Calculated properties

We ran PBEsol ΔSCF on r2SCAN+rVV10 geometries on a surface Hf atom (bonded to 6 O; 0.8 Å below the adsorbate-free surface's top heavy atom) beside intact adsorbed iPrOH on pristine (001) facet of m-HfO₂ (adsorbed at a surface density of 0.95 × 10¹⁴ per cm²) (remark: its lab check passed, but had no case like this; the surface is metastable, as it has a lower form; its calibration, in a metal, may not carry over; at best metastable, as a reacted form is lower; a bond of the surface opens; less sure for a transition metal in a compound) and found that its core-level Hf 4f7/2 binding energy (from the vacuum level of the adsorbate-free surface, calibrated to one measured line) is 21.60 eV.